DFT results

| compound | space group | case | theory | remark | result |
|---|---|---|---|---|---|
| rock-salt KF(001) slab | - | slab thickness = 5.3 Å | DFT-r2SCAN | - | electron affinity 0.38 eV |
| InGaSeTe | P3m1 | sheet, 4 layers | PBEsol+D3(BJ) | doubtful | electron affinity 4.39 eV |
| GeSi2N4 | Pm | neutral Ge vacancy (site 1 of 2), 28-atom cell, from the pure elements | DFT-r2SCAN | doubtful: it includes the strain energy of another functional's geometry | formation energy 8.80 eV |
| 3R-MoSe2 | - | nanosheet, thickness of 2 layers | optB88-vdW | - | ionization potential 5.24 eV |